Computed values

orthorhombic Y₂B₃C₂ in Cmmm, orthorhombic by DFT-r2SCAN → electron phonon coupling lambda 0.53, three lowest branches share of lambda 16 %, superconducting temperature 3.7 K, superconducting temperature anisotropic 4.3 K, superconducting temperature by McMillan's formula 4.3 K, superconducting temperature by Allen and Dynes formula 4.4 K
orthorhombic ZnAuCuNi in Pmmm, orthorhombic by DFT-r2SCAN → electron phonon coupling lambda 0.13, three lowest branches share of lambda 35 %, superconducting temperature 0.00 K, superconducting temperature anisotropic 0.00 K, Sommerfeld coefficient with phonon enhancement 2.5 mJ/(K² mol of formula units), states of both spins at Fermi level 0.24 per eV per atom
cubic AlFeRh₂ in Fm3̄m, cubic by DFT-PBEsol → electron phonon coupling lambda (carriers by spin, minority) 0.96, transport electron phonon coupling (carriers by spin, minority) 1.02
tetragonal SnPd₅Si in P4/mmm, tetragonal by DFT-r2SCAN → electron phonon coupling lambda 0.13, three lowest branches share of lambda 34 %, superconducting temperature 0.00 K, superconducting temperature anisotropic 0.00 K, Sommerfeld coefficient with phonon enhancement 2.7 mJ/(K² mol of formula units), states of both spins at Fermi level 0.15 per eV per atom
Fe4Ni5 in I4/mmm by DFT-PBEsol → electron phonon coupling lambda (carriers by spin, minority) 0.84, transport electron phonon coupling (carriers by spin, minority) 0.86
L12 Ni3Pt in Pm-3m by DFT-PBEsol → electron phonon coupling lambda (carriers by spin, minority) 0.42, transport electron phonon coupling (carriers by spin, minority) 0.50
BaAg5 in P6/mmm by DFT-r2SCAN → electron phonon coupling lambda 0.53, three lowest branches share of lambda 35 %, superconducting temperature 0.75 K, superconducting temperature anisotropic 0.92 K, superconducting temperature by McMillan's formula 0.88 K, superconducting temperature by Allen and Dynes formula 0.90 K
Er4Sb3 in I-43d by DFT-r2SCAN → electron phonon coupling lambda 0.56, three lowest branches share of lambda 16 %, superconducting temperature without 4f moments 1.2 K, superconducting temperature anisotropic without 4f moments 1.3 K, superconducting temperature by McMillan's formula without 4f moments 1.3 K, superconducting temperature by Allen and Dynes formula without 4f moments 1.4 K
L12 Ir₃Zr in Pm3̄m, cubic by DFT-r2SCAN → electron phonon coupling lambda 0.32, three lowest branches share of lambda 22 %, superconducting temperature 0.00 K, superconducting temperature anisotropic 0.00 K, Sommerfeld coefficient with phonon enhancement 7.2 mJ/(K² mol of formula units), states of both spins at Fermi level 0.58 per eV per atom
D022 Ni₃V by DFT-r2SCAN → electron phonon coupling lambda 0.19, three lowest branches share of lambda 26 %, superconducting temperature 0.00 K, superconducting temperature anisotropic 0.00 K, Sommerfeld coefficient with phonon enhancement 6.1 mJ/(K² mol of formula units), states of both spins at Fermi level 0.54 per eV per atom
bcc Fe in Im-3m by DFT-PBEsol → electron phonon coupling lambda (carriers by spin, minority) 0.23, transport electron phonon coupling (carriers by spin, minority) 0.24
B2 HgLu by DFT-r2SCAN → electron phonon coupling lambda 0.43, three lowest branches share of lambda 65 %, superconducting temperature 0.22 K, superconducting temperature anisotropic 0.23 K, superconducting temperature by McMillan's formula 0.25 K, superconducting temperature by Allen and Dynes formula 0.25 K